At the DD-RSH-CAM level, Ca on the Sc site (Ca(Sc)) (site 1 of 2) in O5 Sc2 Ti1 in #36 (1 in every 12 substituted) (remark: doubtful) shows a theoretical widest DOS gap near the Fermi level EF of 4.451 eV.
At the rev-vdW-DF2 level, a Mo5 W4 Zr1(101) slab in #123 (t_film = 12.4 Å) shows a work function Φ of 3.94 eV.
At the GGA-PBEsol level, the (100) surface of PdGeBi in C2/m (13.1 Å film) shows a γ_surf of 0.61 J m-2.
At the r²SCAN level, neutral antisite Cr on the Mo sublattice (Cr(Mo)) in Cr3 Mo1 V4 in #47 (32-atom simulation cell) shows an average outward relaxation of the first-neighbor shell around the defect of -0.030 angstrom and a maximum atomic displacement in the host lattice of 0.040 angstrom.
At the r²SCAN level, Ag8 Ga1 Mg8 Zn15 in #119 shows a unit-cell edge length a of 8.096 angstrom and a unit-cell parameter c of 15.72 angstrom.
According to r2SCAN+rVV10+SOC, Ba2AuGa3Al4 in P-4m2 has an average DOS within approximately ±0.4 eV of the Fermi level of 0.324 states/eV per atom.
At the r2SCAN-L level, CuSbSnS4 in Imma shows an average DOS within approximately ±0.4 eV of the Fermi level of 0.234 states/eV per atom.
At the HSE level, aluminium monoxycarbide in #115 shows a theoretical widest DOS gap near the Fermi level EF of 1.947 eV and a theoretical HOMO-LUMO energy gap ΔEHL of 1.947 eV.
At the AM05 level, a Ge1 N2 O1 Ti1(010) slab in #9 (t_film = 6.0 Å) shows a theoretical lowest direct band-gap energy E_dir of 1.988 eV.
According to GGA-PBEsol, Ti on the Cr site (Ti(Cr)) in A-site-ordered spinel CuInCr4S8 (1 in every 8 substituted) has an average DOS within approximately ±0.4 eV of the Fermi level of 0.197 states/eV per atom, a degree of spin polarisation around EF of -52.85 %, a total magnetization of the cell of 20 μ_B and a largest on-site spin moment of 2.727 μ_B.
According to GGA-PBEsol, neutral antisite Al on the Ru sublattice (Al(Ru)) in Al1 Ni1 Ru1 Ti1 in #216 (32-atom simulation cell) has an average DOS within approximately ±0.4 eV of the Fermi level of 0.670 states/eV per atom.
According to r²SCAN, Rh on the Ni site (Rh(Ni)) in gamma-dinickel orthosilicate (1 in every 16 substituted) (remark: doubtful) has a total magnetization of the cell of 29 μ_B and a largest on-site spin moment of 1.684 μ_B.
According to r²SCAN, the (001) surface of K2TlCl3 in Immm (6.7 Å film) has an ionization potential of 5.06 eV.
At the MACE-MPA-0 (machine-learned potential) level, Cr1 Ga1 V6 in #200 shows a formation enthalpy of -0.09 eV per atom.
At the DD-r2SCANH level, P on the O site (P(O)) (site 4 of 11) in Bi4 O11 Ta2 in #2 (1 in every 22 substituted) shows a theoretical widest DOS gap near the Fermi level EF of 2.084 eV, a theoretical HOMO-LUMO energy gap ΔEHL of 2.084 eV, a total magnetization of the cell of 1 μ_B and a largest on-site spin moment of 0.327 μ_B.
According to r²SCAN, a Br1 F3 Pd1 Rb2(110) slab in #38 (t_film = 9.0 Å) has a mean nearest-neighbour distance of 2.234 angstrom, a vertical distance between the film's topmost and bottommost nuclei of 8.530 angstrom and a minimum distance between any two atoms of 1.962 angstrom.
At the LDA level, a Bi1 Ga1 Se3(010) slab in #11 (t_film = 3.9 Å) shows an ionization potential of 5.86 eV.
According to GGA-PBEsol, Pd1 Pt3 Se8 in #148 has a volume per atom of 19.2 Å³ per atom.
At the GGA-PBEsol level, a Fe1 Ir4 Ru4(101) slab in #139 (t_film = 13.6 Å) shows a mean nearest-neighbour distance of 2.591 angstrom, a vertical distance between the film's topmost and bottommost nuclei of 12.25 angstrom and a minimum distance between any two atoms of 2.543 angstrom.
According to GGA-PBEsol, Ag on the Rh site (Ag(Rh)) in Au1 La5 Rh2 in #69 (1 in every 8 substituted) has a unit-cell edge length a of 11.00 angstrom, a length of lattice vector b of 11.40 angstrom, a unit-cell parameter c of 13.55 angstrom, an average distance from the impurity site to the 9 nearest atoms of 3.140 angstrom and a relative change in mean atomic volume of 0.599 %.
At the HSE level, a Mg1 Ti1(101) slab in #129 (t_film = 10.9 Å) (remark: doubtful: it includes the strain energy of another functional's geometry) shows a γ_surf of 1.45 J m-2.
At the r²SCAN level, Si on the P site (Si(P)) (site 4 of 7) in Ga4 In3 P7 in #160 (4.76% Si substitution) shows a theoretical widest DOS gap near the Fermi level EF of 0.967 eV and a theoretical HOMO-LUMO energy gap ΔEHL of 0.000 eV.
According to r2SCAN+rVV10, Si on the O site (Si(O)) in tetragonal barium dioxide (1 in every 16 substituted) has a total magnetization of the cell of 2 μ_B and a largest on-site spin moment of 0.179 μ_B.
According to LDA, the (110) surface of WMoAl2 in P4mm (11.4 Å film) (remark: doubtful: it includes the strain energy of another functional's geometry) has a γ_surf of 2.14 J m-2.
According to HSE, a neutral missing In atom (v(In)) (site 2 of 8) in As3 In8 Sb5 in #160 (48-atom simulation cell) has a theoretical HOMO-LUMO energy gap ΔEHL of 0.000 eV and a largest on-site spin moment of 0.092 μ_B.
According to GGA-PBEsol, a Co3 Ni3 Pt1(10-10) slab in #176 (t_film = 11.5 Å) has an average DOS within approximately ±0.2 eV of the Fermi level of 1.263 states/eV per atom, a degree of spin polarisation around EF of -72.82 % and a largest on-site spin moment of 1.983 μ_B.
According to revPBE0, the neutral H interstitial (H(i)) in sodium trithiophosphate in #36 (32-atom simulation cell) has a theoretical HOMO-LUMO energy gap ΔEHL of 2.221 eV, a total magnetization of the cell of 1 μ_B and a largest on-site spin moment of 0.128 μ_B.
According to HSE, I on the At site (I(At)) (2-fold site) in a sheet of At3 La1 (1 in every 24 substituted) has a theoretical widest DOS gap near the Fermi level EF of 2.707 eV and a theoretical HOMO-LUMO energy gap ΔEHL of 2.707 eV.
At the PBEsol+DMFT level, Br6 Cs2 Mo1 in #225 shows a largest screened d-shell local moment in the paramagnetic phase of 1.913 μ_B and a largest unscreened (instantaneous) d-shell local moment of 2.341 μ_B.
According to GGA-PBEsol, a Mo1 Ta2(110) slab in #139 (t_film = 11.3 Å) has a work function Φ of 4.75 eV.
According to r²SCAN, Ag on the Zn site (Ag(Zn)) (next to 2 Ge and 1 Zn) in Ge1 La2 Zn3 in #25 (1 in every 12 substituted) has a unit-cell edge length a of 4.210 angstrom, a length of lattice vector b of 4.363 angstrom, a unit-cell parameter c of 7.704 angstrom, an average distance from the impurity site to the 3 nearest atoms of 2.636 angstrom and a relative change in mean atomic volume of 0.588 %.
At the SOGGA level, the neutral O interstitial (O(i)) in Cd1 Pb2 Se1 Te2 in #156 (24-atom supercell, referenced to the pure elements) shows a ΔEf of -0.86 eV.